aluminum on the nickel sublattice at the asymmetric Σ75 boundary between (3 -4 0) and (2 -11 10) grains of CsCl-type NiAl misoriented by 52.2°, lowest-energy candidate structure, antisites per unit area: 1.63 nm⁻²
functional: r²SCAN
remark: not checked against measurements; a lower structure may exist
mean segregation energy E_seg per antisite atom referenced to a substitutional site in bulk NiAl (negative = favorable): -1.67 eV